| crystal | space group | case | functional | result |
|---|---|---|---|---|
| double perovskite Ba2YSbO6 (1 1 1) surface | - | outermost layer a half-occupied layer of Y, subsurface BaO3, from the bulk band edges | r2SCAN | ionization energy 3.17 eV |
| sinnerite (Cu6As4S9) | - | arsenic-on-sulfur antisite defect, 1a site at x = 0.25, y = 0.49, z = 1.01, growth conditions giving the lowest defect formation energy | r2SCAN with HSE06 band edges | formation energy with Fermi level in mid gap 0.15 eV |
| SrGaAlS4 | P4/nbm, No. 125 | substitutional iron impurity at the gallium site | r2SCAN with HSE06 band edges | zero phonon line (hole capture at charge -1) 2.45 eV; relaxation energy (hole capture at charge -1) 0.44 eV; mean phonon energy (hole capture at charge -1) 38 meV; lower bound on the Huang Rhys factor (hole capture at charge -1) 11.6; classical barrier to nonradiative capture (hole capture at charge -1) 2.28 eV; emission peak if radiative (hole capture at charge -1) 2.01 eV |
| Ru0.75Ti0.25 | P63/mmc, No. 194 | random-alloy phase | r2SCAN | mixing energy -199.6 meV/atom; interaction parameter -1.064 eV per shared site; density 10.32 g/cm³; volume above Vegard's law -1.8 % |